First-principles data

Calculations on ordered In1.5Ga0.5O3 [R-3] with r²SCAN yield a density ρ of 6.94 g/cm^3, a decomposition energy (negative if stable) of 20 meV per atom and a cohesive energy Ec of 4.60 eV atom⁻¹. Calculations on Rb3Ag2H4I4F5 [P-42m] with r²SCAN yield a density ρ of 4.03 g/cm^3, a decomposition energy (negative if stable) of 4 meV per atom and a cohesive energy Ec of 3.05 eV atom⁻¹. Calculations on LaCoBe [P4/nmm] with r²SCAN yield a density ρ of 6.38 g/cm^3, a decomposition energy (negative if stable) of 199 meV per atom and a cohesive energy Ec of 4.09 eV atom⁻¹. Calculations on Pb2(PO4)I [P21/c] with r²SCAN yield a density ρ of 6.52 g/cm^3, a decomposition energy (negative if stable) of -16 meV per atom and a cohesive energy Ec of 4.55 eV atom⁻¹. Calculations on KSnF3 [P-1] with r2SCAN+rVV10 yield a density ρ of 3.99 g/cm^3, a decomposition energy (negative if stable) of -14 meV per atom and a cohesive energy Ec of 4.16 eV atom⁻¹. Calculations on KCu3WS4 [P21] with r2SCANh yield a density ρ of 4.27 g/cm^3. With r2SCAN+U, we obtain for Sr39CaLaCu15O64 [P1] a density ρ of 5.40 g/cm^3. Calculations on WSi2N4 [P21/m] with r²SCAN yield a density ρ of 6.67 g/cm^3, a decomposition energy (negative if stable) of 164 meV per atom, a cohesive energy Ec of 6.15 eV atom⁻¹ and a density of states at the Fermi level of 0.09 per eV per atom. With r²SCAN, we obtain for KScZr2O2N2 [R-3m] a density ρ of 5.24 g/cm^3, a decomposition energy (negative if stable) of 98 meV per atom, a cohesive energy Ec of 6.33 eV atom⁻¹ and a density of states at the Fermi level of 0.28 per eV per atom. With r²SCAN, we obtain for Ti20Ga7Sn8 [Pmma] a density ρ of 6.46 g/cm^3, a decomposition energy (negative if stable) of 22 meV per atom, a cohesive energy Ec of 4.47 eV atom⁻¹ and a density of states at the Fermi level of 0.60 per eV per atom. With r2SCAN+rVV10, we obtain for Cs2NiTe2 [Cmmm] a density ρ of 5.46 g/cm^3, a decomposition energy (negative if stable) of 36 meV per atom and a cohesive energy Ec of 3.13 eV atom⁻¹. With r²SCAN, we obtain for InPS4 [I-4] a density ρ of 3.04 g/cm^3, a decomposition energy (negative if stable) of -7 meV per atom and a cohesive energy Ec of 3.43 eV atom⁻¹. Measurements on it find a density of 3.177 g/cm³ (tetragonal, calculated from X-ray cell).